Calculated properties

r²SCAN predicts that LiPdAuZn (F-43m) has a formation energy of -0.50 eV/atom.
r²SCAN+rVV10, averaged at 300 K predicts that ZrCuSiAs-type LaZnAsO (P4/nmm) has a direction-averaged hole mass of 0.43 m0.
GGA-PBEsol predicts that LaRh3B2 (P6/mmm) has an Allen–Dynes logarithmic average frequency of 15.8 meV, a clean-limit London penetration depth of 51 nm, a superconducting coherence length in the clean limit of 79 nm, a superconducting gap variation over the Fermi surface of 79 % and a λ_ep⟨(ħω)²⟩ of 526 meV².
DD-r²SCANH with spin-orbit coupling predicts that SrHfN2 (P4/nmm) has a computed band gap of 2.97 eV.
r²SCAN predicts that Th2(CN2)N2 (P63/mmc) has a total (electronic + ionic) dielectric constant of 17.5.
r²SCAN predicts that PdZr2Se2S2 (Pm) has a net magnetic moment μ of 0.00 μB/atom.
HSE06, of the electrons alone, at long wavelengths predicts that LiSc(CN2)2 (C2/m) has a n_max − n_min of 0.703 and an index of refraction (n) of 1.958.
r²SCAN predicts that RbAg(IO3)4 (P1) has a crystallographic density D_x of 4.82 g/cm³, a decomposition energy ΔE_d (compound minus competing phases) of 22 meV/atom and a cohesive energy (E_coh) of 2.81 eV/atom.
HSE gives rubidium monophosphide (RbP) (P212121) a computed E_g (direct) of 1.67 eV.
HSE06, of the electrons alone, at long wavelengths predicts that Na2CuBN2 (I4/mmm) has a n_max − n_min of 0.665 and an index of refraction (n) of 2.022.
r²SCAN gives Pb2GaNbO6 (Amm2) a computed band gap of 2.55 eV.
r²SCAN gives Li2Mg2HgCd5 (P4/mmm) a crystallographic density D_x of 7.00 g/cm³, a cohesive energy (E_coh) of 1.42 eV/atom and a Fermi-level density of states of 0.256 per eV per atom.
r²SCAN+rVV10 gives RbSrAs (Pnma) a cell volume per atom of 35.1 Å3/atom.
the Bethe-Salpeter equation (on r²SCAN's bands) gives NaLiS (Pnma) a lowest singlet exciton binding energy from the Bethe–Salpeter equation of 0.366 eV, an E(first bright exciton) − E(S_1) of 0.000 meV, a splitting between the lowest singlet and the first non-dark singlet of 0.000 meV, a total oscillator strength per unit volume of the lowest-energy bright exciton of 1.65 per nm³, a first bright exciton's oscillator strength in its most strongly absorbed polarisation of 4.9 per nm³ and an energy of the lowest singlet exciton relative to the lowest triplet of 53.3 meV.
r²SCAN, for the best-conducting or the mean polarisation predicts that ZrHg3SiTe (P4/nmm) has an energy of the lowest-lying plasmon mode for the most conducting or the mean polarization of 13.46 eV.
phonons alone in r²SCAN, at 300 K predicts that full-Heusler LuNi2Sn has an electron mean free path at 300 K of 3.3 nm.
r²SCAN+rVV10 gives NaBaBiTe (P21/m) a cell volume per atom of 35.0 Å3/atom.
HSE predicts that ZnGaAsTe (Cc) has a computed band gap of 1.64 eV.
r²SCAN+rVV10 predicts that Hg4NbCl6 (P-31m) has an intermediate principal plasma energy normalized to the largest of 1.
DFT-LDA predicts that Tc3B4C (P-6m2) has an attenuation length at a wavelength of 58.4 nm from time-dependent DFT of 5.1 nm, a TDDFT reflectance at 30.4 nm of 0.56 % and a TDDFT reflectance at 58.4 nm of 40.4 %.
HSE predicts that FeGeSe2 (Pmn21) has a computed E_g (direct) of 1.37 eV.
r²SCAN predicts that potassium hexafluorostannate(IV) (K2SnF6) (P31c) has a cell volume per atom of 16.2 Å3/atom.
HSE predicts that lead diiodide (PbI2) (Fd-3m) has a computed E_g (direct) of 3.41 eV. In the lab, PbI2 (P-3m1) shows a band gap of 2.4 eV.
r²SCAN, for the best-conducting or the mean polarisation predicts that Ni3GaAl3Si2 (I-4m2) has an energy of the lowest-lying plasmon mode for the most conducting or the mean polarization of 2.12 eV.
r²SCAN predicts that YSiH (Cmcm) has a crystallographic density D_x of 4.33 g/cm³, a decomposition energy ΔE_d (compound minus competing phases) of -43 meV/atom and a Fermi-level density of states of 0.12 per eV per atom.
r²SCAN+rVV10 gives TlPdPS4 (P42/mcm) a net magnetic moment μ of 0.00 μB/atom.
r²SCAN+rVV10 predicts that hafnium diarsenide (HfAs2) (Pnma) has a flat-surface solar absorptance of 48 %, a −ε′/ε″ (633 nm) of 0.00, a reflectance at 633 nm of 49 %, a visible light transmittance of a film 10 nm thick of 20 % and a reflectance contrast between polarisations at 633 nm of 3 points.
r²SCAN predicts that Ba2S3 (I41md) has a computed band gap of 1.87 eV.
linear response in PBEsol predicts that LiYCu2P2 (P-3m1) has an electron-phonon coupling constant of 0.14.
GGA-PBEsol predicts that Ac2HgCdGa6 (P-4m2) has a net magnetic moment μ of 0.00 μB/atom.
r²SCAN gives PdAg2Au (P4/mmm) a net magnetic moment μ of 0.00 μB/atom.
r²SCAN predicts that KRu2P2 (I4/mmm) has an ω_max(Γ) without LO-TO splitting of 380 cm⁻¹, a frequency of the lowest-lying optical mode of 97 cm⁻¹ and a r.m.s. frequency √⟨ω²⟩ of the vibrational modes of 254 cm⁻¹.